At the DFT (r2SCAN) level, ordered ZnS0.75Se0.25 [Amm2] shows a theoretical band gap of 2.3 eV. At the HSE06@PBE level, a β-silicon nitride(0001) slab (slab thickness = 4.4 Å) shows a theoretical band gap of 2.7 eV. In experiments on bulk Si3N4 (amorphous), the band gap is 5.0 eV (298 K). According to DFT (r2SCAN), the (11-20) surface of CoNiSi4 [R-3m] (9.4 Å film) has a theoretical band gap of 0.0 eV. According to HSE06@PBE, a Cd3MgZn2O6(10-10) slab [P31m] (slab thickness = 15.2 Å) has a theoretical band gap of 2.1 eV.